compound & case & functional & remark & result \\
\hline
N_O point defect close to the interface of amorphous HfO$_2$ on amorphous InGa$_3$Zn$_2$O$_8$ & within a-HfO$_2$, 5.5 Å beyond interface 1, first shell of 4 Hf & HISS & one site in one model; a metastable level in HSE06; the same calculation in HSE06 missed its lab check & (0/-1) charge transition level above the VBM of amorphous InGa$_3$Zn$_2$O$_8$ 3.14 eV \\
Zn_Al point defect close to the interface of amorphous Al$_2$O$_3$ on amorphous InGa$_3$Zn$_2$O$_8$ & within a-Al$_2$O$_3$, 1.5 Å beyond interface 1, first shell of 4 O & HSE & one site in one model; the glass itself may hold the carrier; this method missed its lab check & (0/-1) charge transition level above the VBM of amorphous InGa$_3$Zn$_2$O$_8$ 0.73 eV; (0/-1) charge transition level below the CBM of amorphous InGa$_3$Zn$_2$O$_8$ 2.13 eV; (0/-1) charge transition level above the VBM of amorphous Al$_2$O$_3$ 0.45 eV; (0/-1) charge transition level below the CBM of amorphous Al$_2$O$_3$ 4.99 eV \\